r2SCAN with spin–orbit coupling predicts that orthorhombic V$_{2}$CrRu$_{3}$ [#65] has a m$_{L}$(Cr) with spins along the a direction of -0.004 Bohr magnetons and a local orbital moment on Cr for spin quantisation along the c axis of 0.009 Bohr magnetons. r2SCAN with spin–orbit coupling predicts that rhombohedral ScVMn$_{4}$ [#160] has a local orbital moment on Sc for spin quantisation along the c axis of -0.002 Bohr magnetons and a m$_{L}$(Sc) with spins along the a direction of -0.003 Bohr magnetons. r2SCAN with spin–orbit coupling predicts that orthorhombic Fe$_{14}$RuIr [#65] has a local orbital moment on Ru for spin quantisation along the c axis of 0.015 Bohr magnetons, a local orbital moment on Ir for spin quantisation along the c axis of 0.025 Bohr magnetons, an orbital moment μ$_{L}$ of Ru for b-axis magnetisation of 0.000 Bohr magnetons and an orbital moment μ$_{L}$ of Ir for b-axis magnetisation of 0.030 Bohr magnetons. r2SCAN with spin–orbit coupling gives tetragonal La$_{2}$MnCuN [#123] a local orbital moment on Mn for spin quantisation along the c axis of -0.005 Bohr magnetons and a m$_{L}$(Mn) with spins along the a direction of 0.003 Bohr magnetons.